We ran r2SCAN+rVV10 on rhombohedral Tl3Sc3NpSe8 (space group R-3m) and found that its mean Bader basin volume (Tl) is 30.5 Å³, its mean Bader basin volume (Sc) is 10.9 Å³, its mean Bader basin volume (Np) is 19.9 Å³ and its mean Bader basin volume (Se) is 33.3 Å³.
We ran r2SCAN on trigonal La6HgGe2S14 (space group P3) and found that its field gradient Vzz (Hg) is 4.39 ×10²¹ V/m², its field gradient's asymmetry (Hg) is 0.00, its quadrupole coupling size (Hg) is 41.1 MHz and its highest NQR line (Hg) is 20.5 MHz.
We ran r2SCAN on MnRhPtCu (space group Pmmm) and found that its field gradient's asymmetry (Mn) is 0.28.
We ran r2SCAN+SOC on triclinic Mn(PO4)F (space group P-1) and found that its magnetic anisotropy constant is 0.043 MJ/m³ and its magnetic anisotropy energy is 0.021 meV per magnetic atom.
When the 197Au Mössbauer spectrum of Sr8Pt2Au (space group C2/m) is calculated with r2SCAN, the quadrupole splitting (Au) is -0.96 mm/s, the field gradient Vzz (Au) is -8.62 ×10²¹ V/m² and the field gradient's asymmetry (Au) is 0.55.
When monoclinic CaYAuSe3 (space group P21/m) is calculated with r2SCAN, the field gradient Vzz (Au) is 21.9 ×10²¹ V/m², the field gradient's asymmetry (Au) is 0.19, the quadrupole coupling size (Au) is 290 MHz and the highest NQR line (Au) is 146 MHz.
We ran r2SCAN+SOC on hexagonal Ti2Mn3Ge (space group P63/mmc) and found that its orbital moments (spins along c, Mn) is 0.010 μB, its orbital moments (spins along a, Ti) is -0.012 μB and its orbital moments (spins along a, Mn) is 0.009 μB.
When tetragonal Zr8Pd3Au (space group P4/mmm) is calculated with r2SCAN, the field gradient Vzz (Au) is -21.4 ×10²¹ V/m², the field gradient's asymmetry (Au) is 0.00, the quadrupole coupling size (Au) is 283 MHz and the highest NQR line (Au) is 141 MHz.
When monoclinic Cu2UBr6 (space group C2/c) is calculated with r2SCAN+rVV10, the mean Bader charge (Cu) is 0.50 e, the mean Bader charge (U) is 2.15 e and the mean Bader charge (Br) is -0.52 e.
We ran r2SCAN with HSE06 band edges on the point defect Cl_O in ilmenite LiNbO3 and found that its transition level below conduction band (+1/0) is 1.37 eV.
We ran r2SCAN on monoclinic La2P4O13 (space group C2/c) (at T = 300 K) and found that its median free path (heat carriers) is 25 nm.
We ran r2SCAN on the neutral point defect V_Ge in orthorhombic Cu2GeS3 (space group Imm2) (under germanium-rich conditions) and found that its unrelaxed formation energy is 2.48 eV.
When monoclinic Ni2Rh2IrPt2 (space group C2/m) is calculated with r2SCAN, the field gradient's asymmetry (Rh) is 0.37.
When Cs3IrF7 (space group P4/mbm) is calculated with r2SCAN, the field gradient Vzz (Ir) is -45.2 ×10²¹ V/m², the field gradient's asymmetry (Ir) is 0.06, the quadrupole coupling size (Ir) is 892 MHz and the highest NQR line (Ir) is 446 MHz.
We ran r2SCAN on orthorhombic Y2Pt2Al (space group Immm) and found that its field gradient Vzz (Pt) is 29.3 ×10²¹ V/m² and its field gradient's asymmetry (Pt) is 0.54.
When cubic Fr2CoCl6 (space group Fm-3m) is calculated with r2SCAN+U+rVV10, the electrons per atom (filled shells, Co 3d) is 7.2, the band centre from the valence band top (filled shells, Co 3d) is -3.46 eV, the electrons per atom (filled shells, Cl 3p) is 5.5 and the band centre from the valence band top (filled shells, Cl 3p) is -1.37 eV.